Computed values

When Ti₃Hg₃B₄ (space group P3̄m1) is calculated with r2SCAN meta-GGA, the volume is 13.2 Å³/atom.